According to r2SCAN+rVV10, a surface F atom (bonded to Al; accepting an H bond from O; 0.1 Å below the adsorbate-free surface's top heavy atom) beside intact adsorbed acetylacetone (enol) on F-covered AlN(0001) (3 F per 4 topmost Al) (at a coverage of 1.00/nm²) (remark: the slab has an unscreened polarization field; a bond of the surface opens) has a d(F–Al) of 1.71 Å and a H···A hydrogen-bond length (accepted from O) of 1.46 Å.